Q: What does HSEsol give for a Bi2MgBa2(110) slab in Cmc21 (film thickness 9.6 Å)?
A: The conduction band minimum below the vacuum level is 2.1 eV.

Q: What does HSE give for an InScYN3(100) slab in P4/nmm (film thickness 6.6 Å)?
A: The conduction band minimum below the vacuum level is 2.7 eV.

Task: estimate the PET-OMAD-S (machine-learned potential) result for AuPd2Pt in R-3m.
Answer: volume per atom 15 Å³/atom

Q: What does optB88-vdW give for a WTa2(0001) slab in P-3m1 (film thickness 8.5 Å)?
A: The density of states within about 0.2 eV of the Fermi energy is 1.001 states/eV per atom.

Task: estimate the PBEsol+DMFT result for HgRh3La2 in R-3m.
Answer: long-time d-shell moment in the paramagnet (maximum over sites) 0.059 μB, largest unscreened (instantaneous) d-shell local moment 1.200 μB and QP mass enhancement 1.111

Q: What does HSE give for a Ru5V7(010) slab in Cmmm (film thickness 12.6 Å) (remark: doubtful: it includes the strain energy of another functional's geometry)?
A: The E_surf is 2.6 J/m².

Experimentally, undoped CuGaTe2 (chalcopyrite, I-42d) has a band gap of 1.24 eV (direct).
Task: estimate the HSE result for Zn substituting for Ga in chalcopyrite CuGaTe2 in I-42d (1 in 8).
Answer: calculated widest band gap in the vicinity of the Fermi level 1.324 eV and calculated gap between the highest occupied and lowest unoccupied levels 0.000 eV

Q: What does GGA-PBEsol give for a Nb2TaO6(001) slab in P42/mnm (film thickness 17.5 Å)?
A: The E_surf is 1.3 J/m².

Task: estimate the r²SCAN result for a FeV3Hf2(10-10) slab in P63/mmc (film thickness 4.4 Å).
Answer: density of states within about 0.2 eV of the Fermi energy 1.179 states/eV per atom

Q: What does PBEsol+SOC give for In substituting for Si in SiS2 in P21/c (25% In)?
A: The total magnetic moment per cell is 0.999 μB, the max. atomic spin moment m_s is 0.277 μB and the largest orbital moment magnitude on any atom is 0.002 μB.

Q: What does PET-OMat-S (machine-learned potential) give for P substituting for C in V3SiC in Cmcm (1 in 6)?
A: The energy of substitution is 1.5 eV.

Q: What does rev-vdW-DF2 give for W5Ta3 in Im-3m?
A: The density of states within about 0.4 eV of the Fermi energy is 0.557 states/eV per atom.